Simulation summary

According to DFT-PBEsol, the point defect Ca(Ba) in ordered Ba0.5Sr0.5Bi3 (P4/mmm, No. 123) (sublattice concentration 1/4) has a lattice constant a of 4.993 angstrom, a c of 10.10 angstrom, a mean dopant–neighbour distance over the 12 closest atoms of 3.477 angstrom and a change in average atomic volume of -1.060 %.
At the DFT-PBEsol level, CoFe (R-3m, No. 166) shows a lattice constant a of 2.479 angstrom, a c of 12.10 angstrom, a density ρ of 8.885 g/cm^3, a mean NN distance of 2.472 angstrom and a shortest interatomic distance d_min of 2.472 angstrom. In the lab, CoFe (wairauite, Pm-3m) shows a density of 8.23 g/cm³ (calculated from X-ray cell).